| formula | symmetry | case | theory | remark | result |
|---|---|---|---|---|---|
| monocation [La(HPO4)(H2O)8]⁺ in water solution | - | capped square antiprismatic, singlet, ligand bound by 1 phosphoryl O, protonated at phosphoryl O; ligand, in any protonation state: phosphate | ωB97M-V/SMD//B3LYP-D4 with no outer waters | - | HOMO energy -9.742 eV; LUMO energy (may be a diffuse state) 0.312 eV; solvation energy from a continuum solvent model -608.6 kJ/mol; dipole moment μ about the centre of mass 29.86 D |
| GaAl7N8 | Cm | Be on Al's site, an ordered alloy, on the 4b site with 4 N neighbours at a mean 1.89 Å, with the pure elements as reservoirs | hybrid DFT (HSE06) | not checked against measurements | defect formation energy at mid-gap 1.83 eV; q minimizing the formation energy E_f(q) at EF = Eg/2 above the VBM -1 e; energy of formation for net charge 0 with the electron chemical potential at the VBM 3.50 eV; energy of formation for net charge -1 with the electron chemical potential at the VBM 4.44 eV |
| HfSiO4 glass | - | reaction Hf-O + NH3 → Hf-NH2 + H-O of one molecule with one Hf-O bond, at one 2.07 Å bond picked as typical, with the attacked Hf bonded to 6 O, and the leaving O to 1 Si and 2 Hf at angles of 100° and 141° to the bond, in the product | r2SCAN+rVV10 | a learned potential made the glass; other bonds change too; the attacked bond doesn't fully break | Bader charge on the attacked Hf atom 2.67 e; atoms-in-molecules (AIM) net charge of the leaving oxygen -1.40 e; Bader effective charge of the N atom originating from the molecule -1.39 e; Bader charge of the transferred hydrogen 0.66 e |
| monoclinic gallium oxide | - | N_i, charge 0, spin 1/2, about C1 symmetry, nucleus: Ga with 3 O at 1.82 to 1.84 Å and 1 N at 1.89 Å, 1.89 Å from the atom with the most spin | hybrid DFT (HSE06) | the isotropic part lacks core polarization | smallest-magnitude principal value of the ⁶⁹Ga hyperfine tensor -61.2 MHz; ⁶⁹Ga A-tensor eigenvalue of intermediate magnitude -75.0 MHz; principal value of A(⁶⁹Ga) with the greatest magnitude -79.0 MHz |
| F adsorbed at 11.9 nm⁻² on Ru(0001) bearing a 0.25 ML (2×2) adlayer of hcp-site O | - | reaction 1/2 F2(g) → F(surface), A = 1.01 nm² per surface cell | r2SCAN+rVV10 | this method missed its lab check; a rebuilt layer, which a real surface needn't reach | cumulative average reaction energy up to this coverage, starting from zero -2.81 eV; avg. reaction energy, initial coverage 7.9 nm⁻², final coverage as stated -2.14 eV |
| antiparallel bilayer of WSi2N4 on MoSi2N4 in AbBcBbA CbBaBbC stacking | - | stacking order: bottom → top, anions: uppercase, in-plane lattices: strained to match | rev-vdW-DF2 | not checked against measurements | valence band maximum with respect to the top-surface vacuum level -5.364 eV; CBM vs. vacuum (top surface) -3.842 eV |
| second intermediate in the aqueous cleavage of the In-O bond of In(OH)2(H2O)-OZn(OH)(H2O)2 (a cluster model of an oxide of In, Ga, Zn or Sn, such as IGZO or ITO) by HF2⁻ | - | 3 further explicit waters, etchant at 1 mol/L, a path on which the metal first binds the new group; at this point: with the bond whole and a new group other than water on the metal | ωB97M-V/SMD//B3LYP-D4 | - | In(central)–O(leaving) Wiberg index 0.37; IAO charge on the central In atom 1.58 e; intrinsic atomic orbital (IAO) charge of the departing oxygen -0.99 e |
| low-density amorphous InGaZnO4 (5.24 g/cm³) | - | O atom (bonded to 1 In and 2 Ga; 2.62 Å from the defect) at an O vacancy holding one H (charge -1; as H on metal; the missing O was bonded to 1 In, 1 Ga and 1 Zn; nearest metals Ga at 1.8 Å, Zn at 2.1 Å, In at 2.3 Å, Zn at 2.9 Å and Zn at 3.2 Å) | LAK on r2SCAN geometries | such values missed their lab check; a learned potential made the glass; it may ionize in a larger cell; metals trap two of the electrons, and in HSE06 such forms are almost never as stable as charge +1 | ¹⁷O quadrupolar coupling constant C_Q 5.45 MHz |